Simulation summary

Calculations on substitutional F at the O site in an amorphous HfO₂ stack between TiN(001) electrodes (site coordinated to 2 Hf and 1 Ti, 2.0 Å from the electrode's surface plane at interface 1, 8.6×10¹³ cm⁻²) with LAK (remark: one site in one model; only its sign was checked against measurements) yield a shift of the electron barrier (positive if the effective work function rises) of -0.15 eV.
With r2SCAN with HSE06 band edges, we obtain for the Ca_Nb defect in B-niobia (atoms exchanged with reservoirs of the pure elements) (remark: not checked against measurements) a formation energy with Fermi level in mid gap of 4.35 eV and a most stable charge with Fermi level in mid gap of -3 e.